Calculated properties

Task: estimate the r²SCAN+U shifted to the HSE06 gap result for I6InTl2U (R3, rhombohedral).
Answer: direct absorption onset at α = 1 μm⁻¹ 2.82 eV, calculated onset–gap separation (E_onset − E_gap) 0.23 eV, direct absorption onset at α = 10 μm⁻¹ 3.03 eV, optical absorption coefficient for vertical transitions at a wavelength of 589 nm 0.00 per μm and ideal solar conversion efficiency of a 0.5 micron thick PV cell without phonon-assisted absorption 5.9 %